DFT results

| Compound | System | Theory | Remark | Net Ni growth per cycle (300 °C) [atoms/nm²] | Net Si growth per cycle (300 °C) [atoms/nm²] | Net Ni growth per cycle (400 °C) [atoms/nm²] | Net Si growth per cycle (400 °C) [atoms/nm²] |
|---|---|---|---|---|---|---|---|
| thermal atomic layer deposition of NiSi from Ni(CO)4 followed by Si3H8 on the mixed Ni/Si-terminated NiSi(111) surface | doses: 10 Pa for 2 s then 100 Pa for 10 s, with 5 s purges | a mean-field microkinetic model on rev-vdW-DF2 (worse than guessing on published processes) | this model missed its lab check; growth from the precursor alone may be false; the model has no sink for the precursor's carbon, so any that stays limits growth; unlimited, CVD-like growth from an endless supply of gas, off the film's composition, with solid C favoured; the amount may depend on the film's assumed reach | 58 | 120 | 93 | 190 |